Computed values

[r2SCAN with spin-orbit coupling, self-consistent] LiNbO3-type LiO3Os: self-consistent r2SCAN magnetocrystalline anisotropy constant K = 7.02 MJ/m³, magnetocrystalline anisotropy energy (MAE) per magnetic atom from self-consistent r²SCAN calculations = 2.143 meV
[r2SCAN with spin-orbit coupling, self-consistent] molysite (Cl3Fe) (space group R-3): self-consistent r2SCAN magnetocrystalline anisotropy constant K = -0.17 MJ/m³, magnetocrystalline anisotropy energy (MAE) per magnetic atom from self-consistent r²SCAN calculations = -0.100 meV